Simulation summary

Crystal	System	Functional	Remark	Transition level above valence band of In0.5Ga0.5As (0/-2) [eV]	Transition level above valence band of In0.5Ga0.5As (-1/-2) [eV]
an As dangling bond (backed by one As, one Ga and one In) with Se in place of the As near the interface of Al2O3 on As-terminated In0.5Ga0.5As(001)	0.9 Å into the In0.5Ga0.5As from interface 1, the upper As-terminated (001) face of In0.5Ga0.5As against Al2O3	r2SCAN	one site in one model; one charge is only metastable; includes a wider rearrangement of the stack; the same calculation in HSE06 missed its lab check	0.20	-0.16